Calculated properties

## Ni4PdFe4Mn [P4mm, no. 99]
SCAN+rVV10 results
density of states within about 0.4 eV of the Fermi energy: 0.611 states/eV per atom
spin polarization near E_F: -52.33 %
largest on-site spin moment: 3.699 Bohr magnetons

## NiAs-type scandium monotelluride
HSE12s results
density of states within about 0.4 eV of the Fermi energy: 0.535 states/eV per atom

## Mg3Y3Au2Ga [P-62m]
HSE06 hybrid DFT results
calculated energy gap: 0.00 eV

## IrMgRbCl6 [P312, no. 149], neutral F_{i} center, 27-atom cell, from the pure elements
r2SCAN+rVV10 results
energy of formation: -1.46 eV

## In5TiSc4 [P4/mmm, no. 123]
r2SCAN meta-GGA results
remark: doubtful: two programs disagree under PBEsol
magnetization M: 0.27 μ_B/atom

## D019 Ti3Sn [P63/mmc], Mn substituting for Sn, 25% Mn
HISS results
spin polarization near E_F: 1.94 %
net μ_spin per cell: 1.782 Bohr magnetons
largest on-site spin moment: 4.500 Bohr magnetons

## LaScPt2O8 [P-1]
DFT (PBEsol) results
formation energy per atom: -1.50 eV atom⁻¹

## MnYbSb2 [P4/nmm, no. 129], Fe_{Mn} center, 1 in 8
r2SCAN meta-GGA results
remark: doubtful
substitution energy E_sub: 0.99 eV

## Ta2Nb3N5 [Cm, no. 8]
rev-vdW-DF2 results
remark: doubtful: it includes the strain energy of another functional's geometry
formation energy per atom: -1.40 eV atom⁻¹

## Ga2RuCa [R-3m, no. 166], (11-20)-oriented surface, 10.5 Å film
DFT (PBEsol) results
surface energy per unit area: 1.40 J/m2

## GaZn2Co2 [P4/mbm, no. 127], (100)-oriented surface, 11.8 Å film
r2SCAN meta-GGA results
remark: doubtful
surface energy per unit area: 1.52 J/m2

## Fe3H4O2F8 [C2/m, no. 12]
r2SCAN meta-GGA results
remark: not the ground state
lattice constant a: 7.527 Å
unit-cell parameter b: 7.371 Å
lattice constant c: 7.382 Å

## Pt3TeS2Se3 [P3m1, no. 156], neutral V_{S} center (site 1 of 2), 36-atom cell
r2SCAN+D3(BJ) results
density of states within about 0.4 eV of the Fermi energy: 0.273 states/eV per atom

## AlGa2As3 [Cc, no. 9], (010)-oriented surface, 3.5 Å film
HSE06 hybrid DFT results
calculated energy gap: 2.78 eV

## Ta5HfC6 [P4/mmm, no. 123], neutral V_{Ta} center (site 1 of 3), 48-atom cell, from the pure elements
DFT (PBEsol) results
energy of formation: 4.58 eV

## CuAuBa2 [Amm2, no. 38], (110)-oriented surface, 9.7 Å film
HISS results
remark: doubtful: it includes the strain energy of another functional's geometry
surface energy per unit area: 0.43 J/m2

## AgAu2Ba8P [P2/m, no. 10], neutral N_{i} center, 24-atom cell, from the pure elements
r2SCAN meta-GGA results
remark: doubtful: it includes the strain energy of another functional's geometry
energy of formation: -0.96 eV

## Co2Fe3CrY2C2 [Fmmm, no. 69]
r2SCAN meta-GGA results
remark: doubtful: the cell isn't fully relaxed
average volume per atom: 12.8 Å³/atom

## Co4NbSc [F-43m, no. 216], neutral O_{i} center, 24-atom cell
SG4 results
density of states within about 0.4 eV of the Fermi energy: 1.234 states/eV per atom

## ZrTa5C6 [P2/m], neutral C vacancy (site 3 of 4), 24-atom cell
r2SCAN meta-GGA results
mean outward displacement of first-shell atoms from the defect site: 0.061 Å
maximum host-atom displacement: 0.113 Å

## Y5ScAsS5 [P1]
r2SCAN meta-GGA results
density of states within about 0.4 eV of the Fermi energy: 0.422 states/eV per atom
G_VRH: 52.26 GPa
E_VRH: 132.6 GPa
energy of mixing ΔE_mix (reference states: Sc6AsS5 and Y6AsS5, both in space group C2/m): 11.85 meV/atom
Poisson's ratio (Voigt–Reuss–Hill average): 0.269
longitudinal wave velocity of the polycrystalline aggregate: 5.902 km s⁻¹

## Al4In4P7As [P2, no. 3], Sn_{P} center (site 3 of 5), 1 in 14
HSE06 hybrid DFT results
calculated occupied-unoccupied gap: 0.000 eV
largest on-site spin moment: 0.263 Bohr magnetons

## chalcopyrite CuGaSe2 [I-42d], Te substituting for Ga, 1 in 8
r2SCAN meta-GGA results
substitution energy E_sub: 3.34 eV

## RuLa2Ca [C2/m, no. 12], neutral H_{i} center, 24-atom cell, from the pure elements
PET-OMat-S (machine-learned potential) results
energy of formation: -0.60 eV

## PtPd2Al [I4/mcm]
EAM (force field) results
remark: doubtful
elastic stiffness c44: 73.22 GPa
Poisson's ratio (Voigt–Reuss–Hill average): 0.376
longitudinal wave velocity of the polycrystalline aggregate: 4.754 km s⁻¹
transverse elastic wave velocity in the polycrystal: 2.118 km s⁻¹
Debye characteristic temperature from elastic data: 289.1 K

## Co2RhLa6 [P-31m, no. 162], Y_{La} center, 1 in 18
r2SCAN meta-GGA results
lattice constant a: 7.094 Å
lattice constant c: 6.656 Å
average distance from the dopant site to its 3 nearest neighbors: 2.769 Å
change in cell volume per atom: -0.940 %

## TaCo3 [I4/mmm], Ir substituting for Co (site 3 of 3), 1 in 24
r2SCAN meta-GGA results
density of states within about 0.4 eV of the Fermi energy: 1.028 states/eV per atom

## RhY2Si3 [P6_3/mmc, no. 194], Zr_{Y} center (next to 12 Si), 1 in 8
PET-OMAD-S (machine-learned potential) results
substitution energy E_sub: 0.34 eV

## Sr2Pd4InAs3 [C222]
optB88-vdW results
density of states within about 0.4 eV of the Fermi energy: 0.535 states/eV per atom

## YCu3Ga2 [Cmmm], Ag substituting for Cu (8-fold site), 1 in 18
HSE06 hybrid DFT results
density of states within about 0.4 eV of the Fermi energy: 0.309 states/eV per atom

## eta-carbide-type Cu3Ti3O, Fe_{Cu} center (6-fold site), 1 in 12
r2SCAN+rVV10 results
substitution energy E_sub: 0.07 eV

## In2Pd4La [I4/mmm, no. 139]
r2SCAN meta-GGA results
calculated energy gap: 0.00 eV